First-principles data

Formula	Space group	Case	Functional	Result
Ag<sub>3</sub>SO<sub>4</sub>F	P-43m, cubic	at 16 GPa	DFT-HSE06	min. optical phonon freq. at Γ (imag. as negative) -55.39 1/cm
sodium lead sulfide (Na<sub>2</sub>Pb<sub>2</sub>S<sub>3</sub>)	C2/m, monoclinic	+1.5% uniaxial strain along [001], other dimensions held	DFT-PBEsol	min. optical phonon freq. at Γ (imag. as negative) 44.90 1/cm; average high-frequency dielectric constant 6.660; directionally averaged long-wavelength refractive index 2.581
KGaC2O6	R-3	on the lattice of KAlC2O6	DFT-PBEsol	min. optical phonon freq. at Γ (imag. as negative) 125.3 1/cm; average high-frequency dielectric constant 2.839; directionally averaged long-wavelength refractive index 1.685; linear birefringence (e-ray index minus o-ray index) -0.239
BaAgSn intermetallic	P-6m2, hexagonal	-	DFT-HSE06	min. optical phonon freq. at Γ (imag. as negative) 87.39 1/cm
Sr<sub>2</sub>CaBN<sub>3</sub>	P4/mmm, tetragonal	-	vdW-DF3-opt2	min. optical phonon freq. at Γ (imag. as negative) 45.93 1/cm
Al<sub>4</sub>PAsSb<sub>2</sub>	P-4m2, tetragonal	-	SevenNet-l3i5 (machine-learned potential)	min. optical phonon freq. at Γ (imag. as negative) 62.88 1/cm
hafnium titanium sulfide (HfTiS<sub>4</sub>)	C2/c, monoclinic	-	rVV10	min. optical phonon freq. at Γ (imag. as negative) 47.45 1/cm
Sc<sub>3</sub>Sn intermetallic	P6<sub>3</sub>/mmc, hexagonal	-	DFT-PBEsol	min. optical phonon freq. at Γ (imag. as negative) 104.2 1/cm
BaSrIn<sub>4</sub>S<sub>4</sub>Se<sub>4</sub>	C222, orthorhombic	at 4 GPa	PET-OMAD-S (machine-learned potential)	min. optical phonon freq. at Γ (imag. as negative) 30.32 1/cm
Nb2Ta3	C2/m	-	DFT-PBEsol	min. optical phonon freq. at Γ (imag. as negative) 73.99 1/cm
L12 TaRh<sub>3</sub>	-	+2.4% uniaxial strain along [001]	DFT-HSE06	min. optical phonon freq. at Γ (imag. as negative) 113.7 1/cm
aluminum sulfide (AlS)	Pnnm, orthorhombic	-	DFT-r2SCAN	min. optical phonon freq. at Γ (imag. as negative) 80.60 1/cm; average high-frequency dielectric constant 5.289; directionally averaged long-wavelength refractive index 2.300